Relaxed structures from a DFT study of these cases:
- C on Ga's site with added H near the interface of Al2O3 on GaN(0001)
- C on Ga's site near the interface of Al2O3 on GaN(0001)

They can include metastable forms and reference structures, such as a clean host or a free molecule. Learned potentials proposed many of the starting structures, and made any amorphous part.

A periodic cell (Al52CGa74H4N75O79, charge -1), relaxed in r2SCAN:
285
Lattice="11.4785 0 0 -0.4415 11.47 0 -0.3313 -0.3754 23.6772" pbc="T T T"
N 7.874 5.5 0.045
N 0.795 10.09 0.026
N 8.744 2.46 0.113
N 2.534 3.997 0.076
N 10.956 4.789 0.125
N 6.539 0.174 0.237
N 0.337 1.686 0.196
N 4.76 6.259 0.162
N 1.702 7.049 0.215
N 6.967 8.557 0.154
N 3.906 9.367 0.191
N 10.048 7.837 0.283
N 9.155 10.892 0.287
Ga 5.157 1.484 0.687
Ga 2.161 2.192 0.712
Ga 7.36 3.744 0.686
Ga 10.479 3.013 0.778
Ga 4.317 4.467 0.76
Ga 1.236 5.239 0.8
Ga 9.588 6.014 0.818
Ga 6.561 6.75 0.779
Ga 3.49 7.565 0.816
Ga 0.364 8.34 0.798
Ga 5.669 9.829 0.835
Ga 2.539 10.62 0.757
Ga 10.968 11.334 0.804
Ga 8.299 0.737 0.856
Ga 8.69 9.085 0.891
N 5.172 1.442 2.674
N 2.112 2.195 2.674
N 10.503 2.98 2.725
N 7.401 3.748 2.684
N 4.313 4.489 2.714
N 1.24 5.248 2.72
N 6.542 6.792 2.731
N 3.457 7.555 2.732
N 0.393 8.3 2.712
N 2.513 10.602 2.731
N 10.95 11.367 2.748
N 8.278 0.706 2.78
N 9.637 6.05 2.777
N 8.734 9.098 2.815
N 5.645 9.858 2.767
Ga 5.641 3.22 3.346
Ga 6.497 0.188 3.377
Ga 3.414 0.919 3.356
Ga 0.354 1.698 3.362
Ga 8.728 2.5 3.379
Ga 2.553 3.974 3.378
Ga 10.969 4.762 3.393
Ga 7.861 5.523 3.374
Ga 4.769 6.274 3.375
Ga 1.702 7.019 3.443
Ga 10.125 7.849 3.375
Ga 6.959 8.572 3.407
Ga 3.862 9.334 3.377
Ga 0.758 10.05 3.389
Ga 9.166 10.901 3.409
N 6.491 0.183 5.321
N 3.364 0.857 5.311
N 0.336 1.699 5.316
N 8.74 2.5 5.329
N 5.655 3.216 5.302
N 2.558 3.937 5.324
N 10.973 4.775 5.337
N 7.926 5.582 5.322
N 4.806 6.276 5.316
N 1.748 6.96 5.302
N 10.237 8.05 5.341
N 6.958 8.6 5.345
N 3.841 9.328 5.319
N 0.551 9.926 5.348
N 9.133 10.933 5.351
Ga 4.318 4.499 5.931
Ga 11.317 -0.029 6.033
Ga 8.245 0.725 5.975
Ga 5.147 1.431 5.953
Ga 2.099 2.186 5.989
Ga 10.512 3.001 5.989
Ga 7.424 3.78 5.957
Ga 1.273 5.302 6.006
Ga 9.717 6.099 5.968
Ga 6.545 6.803 5.967
Ga 3.393 7.521 5.971
C -0.2 8.843 6.004
Ga 8.684 9.168 6.013
Ga 5.596 9.868 5.971
Ga 2.473 10.522 5.976
N -0.176 8.816 7.293
N 8.271 0.694 7.922
N 5.158 1.45 7.895
N 2.096 2.192 7.942
N 10.514 2.982 7.944
N 7.418 3.759 7.902
N 4.324 4.503 7.875
N 9.632 6.044 7.895
N 6.548 6.815 7.904
N 3.439 7.548 7.913
N 8.698 9.113 7.944
N 5.602 9.888 7.912
N 2.515 10.605 7.901
N -0.093 -0.042 7.969
N 1.246 5.253 7.974
Ga 8.74 2.472 8.543
Ga 5.637 3.234 8.504
Ga 2.577 3.983 8.544
Ga 7.863 5.55 8.548
Ga 4.763 6.296 8.495
Ga 10.131 7.807 8.511
Ga 6.944 8.621 8.531
Ga 3.837 9.323 8.54
Ga 0.786 10 8.539
Ga 6.494 0.204 8.558
Ga 3.404 0.911 8.573
Ga 0.344 1.696 8.638
Ga 10.948 4.779 8.575
Ga 1.567 7.172 8.62
Ga 9.179 10.897 8.581
N 5.641 3.25 10.436
N 4.805 6.312 10.424
N 6.483 0.253 10.507
N 3.399 0.905 10.531
N 8.743 2.46 10.482
N 2.619 3.947 10.514
N 7.837 5.539 10.513
N 10.086 7.776 10.495
N 6.982 8.668 10.461
N 3.855 9.366 10.485
N 0.783 10.008 10.538
N 9.205 10.899 10.528
N 0.344 1.643 10.632
N 10.893 4.749 10.557
N 1.755 6.979 10.719
Ga 7.4 3.729 11.047
Ga 1.253 5.191 11.027
Ga 10.479 2.938 11.139
Ga 4.382 4.555 11.072
Ga 6.527 6.867 11.073
Ga 3.513 7.574 11.113
Ga 8.781 9.111 11.068
Ga 5.626 9.925 11.061
Ga 8.274 0.678 11.176
Ga 5.139 1.519 11.166
Ga 2.128 2.195 11.198
Ga 9.561 6.035 11.247
Ga 0.373 8.208 11.217
Ga 2.526 10.591 11.185
Ga -0.51 11.266 11.271
H 8.298 0.637 12.711
O 6.607 7.373 12.845
O 4.779 1.946 12.949
O 7.319 3.376 12.877
O 4.775 4.782 12.926
O 1.095 4.967 12.86
O 3.936 7.53 12.914
O 9.086 8.963 12.907
O 5.36 10.006 12.884
O 1.838 2.402 13.048
O 10.395 2.981 13.088
O 9.054 6.129 13.123
O -0.236 10.707 13.078
O 2.566 10.829 13.083
O 0.209 7.845 13.172
Al 5.609 3.315 13.742
Al 8.166 7.671 13.654
Al 0.518 3.537 13.79
Al 5.327 8.389 13.808
Al 8.729 2.897 13.882
Al 4.042 6.081 13.92
Al 0.839 6.357 13.909
Al 4.174 10.887 13.932
Al 10.587 9.198 14.039
Al 1.139 11.142 14.286
Al 2.869 2.387 14.509
O 8.656 1.328 14.757
O -0.29 5.247 14.843
O 2.429 6.203 14.75
Al 9.35 5.729 14.899
O 6.977 8.616 14.857
O 5.538 0.47 15.009
O 4.129 3.587 15.002
O 4.27 9.421 14.978
O 5.09 6.845 15.089
O 9.636 7.617 15.103
O 3.051 0.739 15.224
O 0.42 0.787 15.158
O 6.656 2.975 15.229
O 8.983 4.012 15.184
O 0.726 9.638 15.231
O 9.453 10.238 15.208
Al 10.151 0.495 15.359
O 1.376 3.135 15.361
Al 7.026 1.171 15.588
O 7.539 5.934 15.665
Al 7.972 9.636 15.939
Al 6.511 7.314 16.13
Al 7.471 4.216 16.291
Al 4.502 0.837 16.497
Al 2.426 6.487 16.5
Al 0.635 1.964 16.625
Al -0.157 5.062 16.635
O 7.26 11.087 16.557
Al 4.352 3.959 16.725
Al 4.079 9.154 16.662
O 10.336 1.423 16.841
O 2.591 8.214 16.844
O 0.763 6.474 16.939
Al 0.987 9.112 16.884
O 9.735 5.826 16.978
Al 9.625 7.609 17.01
O 7.979 8.275 17.09
O 6.153 1.434 17.208
O 3.823 2.365 17.288
O 5.93 4.515 17.375
O 3.241 5.215 17.414
O 5.339 8.059 17.358
O 10.78 8.895 17.433
O -0.019 3.542 17.506
O 3.982 10.75 17.462
O 8.512 3.813 17.776
Al 9.579 2.456 18.02
Al 7.156 0.364 18.076
O 1.51 1.384 18.11
O 1.564 9.857 18.475
Al 9.066 5.359 18.697
O 8.502 1.187 18.756
Al 3.312 2.321 18.976
O 9.703 7.233 19.016
Al 5.076 7.677 19.067
Al 10.267 9.29 19.117
Al 1.532 -0.022 19.206
Al 5.9 4.635 19.201
O 2.138 3.674 19.343
O 5.91 10.798 19.254
O -0.629 11.011 19.311
Al 0.313 3.469 19.386
O 10.713 4.96 19.449
Al 2.933 5.319 19.371
O 4.655 6.01 19.425
O 3.751 8.813 19.425
O 8.68 10.12 19.352
Al 4.094 10.654 19.358
O 10.573 2.191 19.506
O 1.684 6.642 19.477
O 3.399 0.603 19.599
Al 9.865 0.497 19.679
O 4.814 3.27 19.677
O 7.542 5.208 19.707
Al 1.948 8.447 19.652
Al -0.188 6.666 19.816
O 6.5 8.095 19.944
Al 7.114 9.687 19.868
O 0.121 8.504 20.081
O 1.581 -0.274 21.136
O 6.737 2.082 21.344
O 0.542 3.626 21.312
O 3.054 5.126 21.3
O 3.982 10.623 21.327
O 9.325 0.628 21.413
O 5.815 4.769 21.534
O 2.044 8.659 21.471
O 3.409 2.281 21.552
Al 5.246 2.937 21.565
O 8.967 3.855 21.58
O 10.784 6.317 21.556
O 7.241 9.761 21.638
Al 3.167 0.455 21.685
Al 7.609 5.131 21.657
O 8.019 6.921 21.726
O 4.83 7.642 21.746
O 10.023 9.264 21.734
Al 0.477 9.596 21.761
Al 8.351 2.132 21.904
Al 2.24 3.639 21.873
Al 10.612 4.519 21.923
Al 6.631 8.071 21.896
Al 4.484 5.892 21.983
Al 3.667 9.007 22.018
Al 9.628 7.526 22.137
Al 8.764 10.479 22.147
H 6.24 -0.228 22.893
H -0.016 1.289 22.852
H 1.381 6.688 22.873
N 3.093 0.505 23.659
N 5.267 2.863 23.653

A periodic cell (Al52CGa74H4N75O79, charge -1), relaxed in r2SCAN:
285
Lattice="11.4785 0 0 -0.4415 11.47 0 -0.3313 -0.3754 23.6772" pbc="T T T"
N 7.859 5.502 0.045
N 0.797 10.107 0.008
N 8.739 2.457 0.111
N 2.523 4.014 0.086
N 10.952 4.789 0.122
N 6.539 0.174 0.235
N 0.338 1.697 0.179
N 4.741 6.275 0.181
N 1.683 7.064 0.237
N 6.967 8.557 0.159
N 3.906 9.366 0.194
N 10.045 7.835 0.282
N 9.154 10.885 0.283
Ga 5.16 1.489 0.681
Ga 2.157 2.199 0.711
Ga 7.355 3.739 0.681
Ga 2.547 10.639 0.743
Ga 10.476 3.009 0.773
Ga 4.309 4.474 0.762
Ga 1.218 5.25 0.807
Ga 9.578 6.006 0.806
Ga 6.551 6.755 0.783
Ga 3.467 7.58 0.836
Ga 0.349 8.38 0.795
Ga 5.67 9.829 0.838
Ga 10.969 11.347 0.793
Ga 8.302 0.73 0.858
Ga 8.692 9.082 0.898
N 5.194 1.449 2.663
N 2.112 2.212 2.674
N 10.5 2.968 2.719
N 7.397 3.729 2.675
N 4.3 4.497 2.719
N 1.213 5.277 2.748
N 6.513 6.79 2.74
N 0.363 8.378 2.707
N 2.556 10.64 2.685
N 10.957 11.387 2.716
N 8.294 0.683 2.78
N 9.613 6.018 2.756
N 3.396 7.567 2.781
N 8.749 9.075 2.828
N 5.657 9.848 2.771
Ga 5.637 3.221 3.341
Ga 6.512 0.185 3.376
Ga 3.435 0.943 3.357
Ga 0.356 1.69 3.378
Ga 8.728 2.478 3.377
Ga 2.537 3.986 3.368
Ga 10.933 4.736 3.4
Ga 7.833 5.503 3.357
Ga 4.735 6.284 3.37
Ga 1.599 7.081 3.38
Ga 10.126 7.804 3.357
Ga 6.972 8.566 3.416
Ga 3.86 9.374 3.377
Ga 0.811 10.142 3.447
Ga 9.207 10.885 3.404
N 6.53 0.172 5.321
N 3.456 0.969 5.302
N 0.349 1.7 5.325
N 8.73 2.451 5.329
N 5.638 3.241 5.295
N 2.526 4.003 5.322
N 10.915 4.702 5.349
N 7.816 5.519 5.305
N 4.673 6.324 5.319
N 1.354 7.085 5.338
N 10.312 7.71 5.315
N 3.871 9.364 5.317
N 0.838 10.19 5.305
N 9.225 10.865 5.344
N 7.04 8.569 5.354
Ga 4.299 4.509 5.938
Ga 8.31 0.651 5.969
Ga 5.198 1.45 5.96
Ga 2.108 2.192 5.982
Ga 10.504 2.919 5.998
Ga 7.399 3.722 5.958
Ga 1.182 5.201 6.048
Ga 9.578 5.941 5.987
Ga 6.491 6.802 5.954
C 0.132 7.596 5.982
Ga 3.316 7.626 5.954
Ga 8.858 9.078 5.968
Ga 5.654 9.854 5.961
Ga 2.514 10.642 5.985
Ga -0.451 11.336 6.011
N 0.124 7.609 7.267
N 8.319 0.65 7.918
N 5.2 1.456 7.902
N 2.112 2.204 7.942
N 7.409 3.717 7.902
N 4.313 4.512 7.876
N 9.544 5.96 7.922
N 6.519 6.807 7.891
N 3.409 7.596 7.874
N 8.79 9.08 7.898
N 5.652 9.874 7.902
N 2.573 10.667 7.928
N 10.527 2.93 7.954
N 1.232 5.254 7.998
N -0.463 11.342 7.97
Ga 6.531 0.199 8.549
Ga 8.746 2.439 8.544
Ga 5.634 3.233 8.51
Ga 4.732 6.312 8.476
Ga 1.602 7.251 8.52
Ga 10.084 7.769 8.497
Ga 6.995 8.609 8.495
Ga 3.86 9.39 8.533
Ga 3.436 0.936 8.591
Ga 0.374 1.636 8.634
Ga 2.567 3.983 8.558
Ga 10.91 4.738 8.576
Ga 7.805 5.505 8.562
Ga 9.254 10.874 8.573
Ga 0.84 9.914 8.66
N 5.641 3.271 10.436
N 4.776 6.338 10.402
N 7.015 8.668 10.429
N 6.505 0.253 10.499
N 8.743 2.459 10.485
N 2.608 3.985 10.521
N 7.811 5.54 10.522
N 10.108 7.758 10.478
N 3.87 9.392 10.484
N 9.239 10.898 10.525
N 3.421 0.95 10.556
N 0.358 1.659 10.642
N 10.876 4.75 10.552
N 1.69 7.047 10.553
N 0.833 10.087 10.699
Ga 1.228 5.24 10.979
Ga 5.653 9.924 11.043
Ga 10.482 2.94 11.133
Ga 7.401 3.727 11.056
Ga 4.38 4.573 11.065
Ga 6.511 6.88 11.052
Ga 3.478 7.604 11.071
Ga 8.809 9.112 11.052
Ga 8.297 0.668 11.171
Ga 5.169 1.532 11.166
Ga 2.136 2.227 11.22
Ga 9.547 6.035 11.241
Ga 0.366 8.286 11.23
Ga 2.564 10.644 11.24
Ga -0.054 -0.166 11.327
H 8.327 0.629 12.708
O 1.095 5.05 12.825
O 6.59 7.394 12.821
O 4.848 1.93 12.947
O 7.329 3.395 12.887
O 4.77 4.785 12.917
O 3.885 7.516 12.881
O 9.095 8.972 12.895
O 5.368 9.995 12.87
O 1.844 2.479 13.072
O 10.398 3.015 13.083
O 9.04 6.149 13.117
O 2.589 10.88 13.142
O 0.222 7.889 13.168
O -0.272 10.767 13.151
Al 8.153 7.691 13.636
Al 5.61 3.322 13.739
Al 0.504 3.618 13.782
Al 5.305 8.378 13.79
Al 8.738 2.91 13.882
Al 4.019 6.076 13.91
Al 0.832 6.405 13.915
Al 4.213 10.89 13.925
Al 10.579 9.232 14.054
Al 1.142 11.179 14.326
Al 2.811 2.445 14.575
O 8.646 1.344 14.76
O -0.298 5.266 14.817
O 2.417 6.218 14.758
O 6.976 8.622 14.845
Al 9.336 5.749 14.893
O 5.517 0.477 15.028
O 4.11 3.622 15.005
O 4.273 9.42 14.968
O 5.085 6.857 15.054
O 9.643 7.632 15.1
O 0.413 0.82 15.193
O 6.639 2.991 15.238
O 8.983 4.026 15.186
O 9.439 10.251 15.224
O 3.007 0.809 15.285
O 0.728 9.666 15.251
Al 10.143 0.51 15.364
O 1.323 3.198 15.383
Al 7.011 1.188 15.594
O 7.53 5.944 15.652
Al 7.956 9.646 15.942
Al 6.502 7.322 16.114
Al 7.467 4.23 16.291
Al 4.478 0.859 16.507
Al 2.411 6.498 16.508
Al 0.607 1.983 16.647
Al -0.167 5.053 16.616
O 7.24 11.097 16.558
Al 4.352 3.984 16.732
Al 4.069 9.164 16.654
O 2.578 8.226 16.849
O 10.309 1.427 16.858
O 0.75 6.464 16.936
Al 0.983 9.139 16.899
O 9.73 5.833 16.971
Al 9.624 7.618 17.005
O 7.972 8.278 17.084
O 6.138 1.45 17.215
O 3.816 2.397 17.303
O 5.328 8.06 17.343
O 5.928 4.542 17.377
O 3.24 5.236 17.418
O 10.778 8.901 17.44
O -0.052 3.55 17.52
O 3.969 10.759 17.457
O 8.499 3.827 17.78
Al 9.559 2.468 18.034
Al 7.14 0.375 18.079
O 1.489 1.412 18.134
O 1.562 9.878 18.485
Al 9.061 5.371 18.699
O 8.482 1.198 18.768
Al 3.31 2.344 18.992
O 9.698 7.239 19.016
Al 5.071 7.685 19.057
Al 10.257 9.296 19.122
Al 1.52 -0.004 19.215
Al 5.895 4.653 19.203
O 2.129 3.696 19.344
O 8.668 10.127 19.347
O 5.897 10.802 19.253
O -0.64 11.018 19.316
Al 0.304 3.472 19.392
Al 2.927 5.335 19.375
O 4.649 6.022 19.427
O 3.746 8.819 19.419
Al 4.082 10.662 19.355
O 10.554 2.2 19.519
O 10.702 4.966 19.464
O 1.677 6.655 19.473
O 3.398 0.62 19.599
Al 9.851 0.502 19.68
O 4.813 3.29 19.684
O 7.536 5.217 19.713
Al 1.945 8.458 19.653
Al -0.192 6.674 19.817
O 6.494 8.099 19.938
Al 7.103 9.694 19.867
O 0.118 8.514 20.08
O 1.578 -0.261 21.132
O 6.728 2.098 21.347
O 0.536 3.629 21.315
O 3.043 5.145 21.309
O 3.973 10.629 21.325
O 9.312 0.628 21.414
O 3.398 2.301 21.544
O 5.802 4.787 21.544
O 2.042 8.667 21.469
Al 5.238 2.954 21.568
O 8.958 3.862 21.586
O 10.785 6.327 21.56
O 7.231 9.764 21.637
Al 3.164 0.469 21.679
Al 7.599 5.137 21.66
O 8.015 6.926 21.727
O 10.014 9.266 21.726
O 4.828 7.651 21.75
Al 0.473 9.606 21.753
Al 8.344 2.136 21.903
Al 2.231 3.655 21.879
Al 10.605 4.526 21.917
Al 6.628 8.074 21.896
Al 4.472 5.907 21.997
Al 3.664 9.013 22.02
Al 9.624 7.531 22.137
Al 8.756 10.479 22.146
H -0.009 1.308 22.835
H 6.244 -0.233 22.891
H 1.367 6.701 22.894
N 3.095 0.523 23.644
N 5.257 2.873 23.651

A periodic cell (Al52CGa74H4N75O79, net moment 1 μB), relaxed in r2SCAN:
285
Lattice="11.4785 0 0 -0.4415 11.47 0 -0.3313 -0.3754 23.6772" pbc="T T T"
N 0.803 10.113 0.031
N 8.742 2.472 0.118
N 2.523 4.036 0.102
N 7.871 5.521 0.068
N 6.542 0.186 0.239
N 0.339 1.715 0.184
N 10.958 4.814 0.158
N 4.743 6.29 0.2
N 6.979 8.568 0.175
N 3.911 9.374 0.205
N 1.684 7.085 0.271
N 10.057 7.85 0.302
N 9.157 10.895 0.294
Ga 5.166 1.504 0.677
Ga 2.162 2.216 0.708
Ga 7.36 3.758 0.687
Ga 2.555 10.652 0.746
Ga 10.476 3.027 0.779
Ga 4.315 4.488 0.771
Ga 1.227 5.276 0.844
Ga 9.583 6.036 0.843
Ga 6.555 6.768 0.798
Ga 0.35 8.393 0.84
Ga 5.678 9.84 0.842
Ga 10.972 11.362 0.793
Ga 8.305 0.744 0.857
Ga 3.468 7.593 0.859
Ga 8.705 9.09 0.92
N 5.201 1.469 2.665
N 2.114 2.235 2.676
N 10.499 2.997 2.724
N 7.404 3.755 2.687
N 4.306 4.515 2.732
N 2.569 10.658 2.692
N 10.953 11.412 2.719
N 8.294 0.703 2.783
N 1.222 5.319 2.8
N 9.625 6.067 2.811
N 6.518 6.808 2.76
N 3.395 7.582 2.813
N 0.368 8.397 2.766
N 5.668 9.862 2.779
N 8.767 9.084 2.862
Ga 3.443 0.966 3.344
Ga 5.645 3.24 3.342
Ga 6.513 0.202 3.372
Ga 0.355 1.719 3.363
Ga 8.727 2.498 3.377
Ga 2.545 4.006 3.373
Ga 10.934 4.76 3.409
Ga 7.84 5.526 3.377
Ga 4.741 6.301 3.385
Ga 6.982 8.581 3.43
Ga 3.872 9.387 3.38
Ga 0.818 10.18 3.44
Ga 9.201 10.905 3.402
Ga 1.605 7.121 3.47
Ga 10.15 7.84 3.466
N 6.525 0.185 5.32
N 3.463 0.994 5.296
N 0.339 1.74 5.313
N 8.725 2.469 5.333
N 5.645 3.258 5.302
N 2.527 4.02 5.329
N 7.835 5.543 5.329
N 4.68 6.338 5.34
N 3.884 9.372 5.326
N 0.843 10.269 5.294
N 9.205 10.886 5.346
N 10.912 4.725 5.356
N 7.051 8.582 5.373
N 1.363 7.15 5.516
N 10.369 7.773 5.512
Ga 4.301 4.518 5.937
Ga 2.539 10.665 5.933
Ga -0.043 -0.081 5.951
Ga 8.295 0.671 5.963
Ga 5.203 1.468 5.951
Ga 2.103 2.206 5.96
Ga 10.49 2.945 5.99
Ga 7.404 3.745 5.963
Ga 1.171 5.225 6.02
Ga 9.609 5.986 5.998
Ga 6.5 6.814 5.962
Ga 3.327 7.637 5.978
Ga 8.862 9.1 6.003
Ga 5.664 9.867 5.959
C 0.223 7.844 6.157
N 0.298 8.142 7.599
N -0.087 -0.118 7.918
N 8.285 0.647 7.916
N 5.172 1.436 7.898
N 2.091 2.175 7.925
N 7.4 3.717 7.913
N 4.302 4.496 7.879
N 9.578 5.964 7.933
N 6.521 6.8 7.903
N 3.397 7.561 7.907
N 8.773 9.066 7.934
N 5.633 9.865 7.904
N 2.543 10.609 7.892
N 10.503 2.917 7.951
N 1.195 5.2 7.974
Ga 0.779 10.025 8.433
Ga 5.621 3.215 8.513
Ga 2.567 3.942 8.546
Ga 4.747 6.287 8.487
Ga 1.653 7 8.524
Ga 10.049 7.732 8.538
Ga 6.973 8.602 8.513
Ga 3.859 9.354 8.528
Ga 6.504 0.188 8.558
Ga 3.416 0.907 8.567
Ga 0.346 1.635 8.615
Ga 8.724 2.426 8.551
Ga 10.883 4.702 8.6
Ga 7.811 5.502 8.569
Ga 9.194 10.867 8.568
N 5.618 3.234 10.442
N 4.763 6.303 10.408
N 6.978 8.65 10.443
N 6.475 0.236 10.507
N 3.388 0.901 10.524
N 8.729 2.429 10.489
N 2.592 3.952 10.503
N 7.796 5.516 10.528
N 1.674 7.009 10.507
N 10.071 7.729 10.492
N 3.848 9.355 10.464
N 0.784 9.959 10.457
N 9.204 10.866 10.509
N 0.339 1.604 10.612
N 10.862 4.714 10.567
Ga 1.214 5.194 10.991
Ga 10.469 2.893 11.147
Ga 7.382 3.698 11.054
Ga 4.365 4.541 11.072
Ga 6.491 6.856 11.068
Ga 3.469 7.572 11.066
Ga 8.769 9.087 11.063
Ga 5.619 9.91 11.064
Ga 8.271 0.643 11.183
Ga 5.126 1.5 11.174
Ga 2.112 2.186 11.186
Ga 0.33 8.214 11.221
Ga 2.512 10.579 11.155
Ga -0.507 11.225 11.237
Ga 9.525 6.001 11.264
H 8.307 0.57 12.715
O 1.118 5.017 12.827
O 6.555 7.384 12.829
O 7.311 3.347 12.877
O 4.773 4.776 12.913
O 3.853 7.504 12.874
O 9.07 8.932 12.891
O 5.302 10.007 12.874
O 4.75 1.937 12.957
O 1.834 2.433 13.021
O -0.241 10.662 13.037
O 2.532 10.816 13.044
O 10.402 2.991 13.083
O 9.022 6.125 13.123
O 0.223 7.828 13.127
Al 8.117 7.663 13.646
Al 5.604 3.305 13.748
Al 0.528 3.571 13.782
Al 5.266 8.399 13.8
Al 8.733 2.902 13.885
Al 4.024 6.069 13.908
Al 0.844 6.367 13.924
Al 4.127 10.925 13.943
Al 10.561 9.173 14.043
Al 1.121 11.103 14.259
Al 2.883 2.37 14.474
O 8.666 1.331 14.746
O -0.28 5.229 14.823
O 2.426 6.193 14.759
O 6.959 8.628 14.839
Al 9.345 5.741 14.903
O 5.562 0.465 15.005
O 4.128 3.587 14.988
O 4.225 9.435 14.968
O 0.432 0.758 15.146
O 5.069 6.872 15.054
O 9.658 7.625 15.087
O 3.092 0.706 15.167
O 6.659 2.977 15.227
O 8.979 4.023 15.177
O 0.708 9.6 15.206
O 9.441 10.241 15.181
O 1.39 3.115 15.338
Al 10.156 0.494 15.354
Al 7.042 1.174 15.589
O 7.524 5.948 15.635
Al 7.964 9.642 15.924
Al 6.497 7.326 16.113
Al 7.466 4.226 16.284
Al 4.526 0.839 16.496
Al 2.422 6.494 16.507
Al 0.646 1.969 16.614
Al -0.161 5.074 16.632
O 7.278 11.097 16.559
Al 4.344 3.962 16.716
Al 4.068 9.167 16.66
O 10.348 1.441 16.823
O 2.589 8.219 16.844
O 0.745 6.508 16.901
Al 0.976 9.099 16.876
O 9.726 5.834 16.95
Al 9.624 7.619 17.013
O 7.973 8.275 17.065
O 6.165 1.44 17.207
O 3.827 2.363 17.274
O 5.332 8.066 17.344
O 5.924 4.529 17.359
O 3.23 5.213 17.408
O 10.765 8.918 17.426
O -0.002 3.555 17.494
O 3.986 10.761 17.463
O 8.514 3.824 17.768
Al 9.586 2.467 18.011
Al 7.167 0.37 18.079
O 1.526 1.387 18.096
O 1.556 9.86 18.465
O 8.514 1.199 18.75
Al 9.061 5.368 18.693
Al 3.303 2.329 18.962
O 9.698 7.235 18.995
Al 5.077 7.69 19.061
Al 10.27 9.314 19.113
Al 1.536 -0.016 19.199
Al 5.895 4.65 19.186
O 2.136 3.685 19.346
O 5.915 10.809 19.258
O -0.628 11.031 19.308
Al 0.313 3.491 19.388
O 10.715 4.978 19.428
Al 2.936 5.328 19.378
O 4.653 6.023 19.411
O 3.751 8.825 19.424
O 8.681 10.13 19.36
Al 4.1 10.665 19.366
O 10.58 2.208 19.5
O 1.68 6.651 19.462
O 3.403 0.618 19.606
Al 1.947 8.457 19.65
Al 9.869 0.516 19.686
O 4.807 3.292 19.672
O 7.536 5.212 19.708
Al -0.194 6.678 19.815
O 6.498 8.104 19.945
Al 7.114 9.696 19.877
O 0.115 8.514 20.077
O 1.585 -0.267 21.132
O 6.734 2.116 21.349
O 0.537 3.654 21.322
O 3.053 5.151 21.312
O 3.98 10.632 21.333
O 9.321 0.641 21.418
O 2.043 8.662 21.473
O 3.403 2.31 21.561
Al 5.238 2.966 21.563
O 8.971 3.876 21.599
O 5.806 4.796 21.557
O 10.782 6.329 21.559
O 7.241 9.768 21.647
Al 3.168 0.476 21.677
Al 7.605 5.146 21.66
O 8.024 6.933 21.736
O 10.028 9.274 21.745
O 4.835 7.656 21.761
Al 0.48 9.608 21.766
Al 8.349 2.149 21.908
Al 2.235 3.666 21.888
Al 6.635 8.081 21.907
Al 10.613 4.539 21.953
Al 4.476 5.914 22.014
Al 3.665 9.015 22.026
Al 9.633 7.539 22.153
Al 8.765 10.487 22.153
H -0.01 1.326 22.84
H 6.247 -0.226 22.895
H 1.359 6.726 22.928
N 3.098 0.536 23.649
N 5.263 2.889 23.66
